We ran r2SCAN+rVV10 on a free-standing HfO₂ slab (parent phase: monoclinic P21/c, orientation: (1̄11), cation layers: 5) (with 1 × (O replaced by 2 Cl) on each face per 44 Å² cell) (remark: not checked against measurements) and found that its surface formation energy (mean of both faces, relative to the crystal and free HCl and H2O at 0 K) is 0.68 J m⁻², its excess energy over the bulk monoclinic (P21/c) polymorph and free HCl and H₂O molecules at 0 K is 185.1 meV per cation, its energy of the exchange reaction between the bare film and HCl, evolving H₂O, per O replaced by 2 Cl (negative if exothermic) is -2.240 eV, its size of the vacuum-level shift from one face to the other is 0.00 eV and its ionisation potential shift relative to the clean slab (measured from the bulk valence band maximum, averaged over the two faces) is 0.77 eV.

We ran r2SCAN+rVV10 on a free-standing Hf₀.₅Zr₀.₅O₂ slab (parent phase: monoclinic P21/c, orientation: (1̄01), cation layers: 8) (Hf and Zr in alternate planes, in-plane lattice relaxed, with areas as cut, bare) (remark: not checked against measurements) and found that its surface formation energy (mean of both faces) is 1.68 J m⁻², its E − E(bulk monoclinic P21/c) is 460.0 meV per cation and its size of the vacuum-level shift from one face to the other is 0.00 eV.